Task: estimate the r2SCAN result for an O atom (bonded to 2 In and 1 Ga; 3.44 Å from the defect) at an O vacancy (charge +2; the missing O was bonded to 1 In and 2 Ga; nearest metals In at 2.3 Å, Ga at 2.5 Å, Zn at 2.9 Å, Ga at 3.1 Å and Ga at 3.5 Å) in amorphous InGaZnO4 of low density (5.53 g/cm³) (remark: not checked against measurements; a learned potential made the glass; without the cell's charged background, about 0.2 eV higher per unit of positive charge; with the core hole its sign may differ).
Answer: initial-state O 1s binding-energy shift (relative to its element's mean in the defect-free film) 0.05 eV and initial-state O 1s binding-energy shift (relative to the same atom without the defect) 0.00 eV